formula; system; functional; remark; electric quadrupole interaction constant C_Q(⁶⁷Zn) [MHz]
amorphous InGaZnO4 of low density (5.53 g/cm³); "Zn atom (bonded to 5 O; to 4 O without the defect; 3.54 Å from the defect) at an O vacancy (charge +2; the missing O was bonded to 3 In and 1 Ga; nearest metals Ga at 2.1 Å, In at 2.4 Å, In at 2.4 Å, In at 2.6 Å and In at 3.1 Å)"; LAK on r²SCAN geometries; "such values missed their lab check; a learned potential made the glass"; -26.7